Compound & Symmetry & Case & Theory & Result \\
\hline
ZnGa₂S₂TeSe & P1 & uniaxial strain ε = -0.8% along [001] & SCAN+rVV10 & absorption edge at α = 10 μm⁻¹ 2.729 eV; reflectance at 589 nm 25.82 %; real refractive index (589 nm) 3.063; absorption index k at 589 nm 0.104; real refractive index (193 nm) 2.120; absorption index k at 193 nm 2.167 \\
LaPdGeN & P4/nmm & - & PET-OMat-S (machine-learned potential) & formation energy from the elements -0.96 eV/atom \\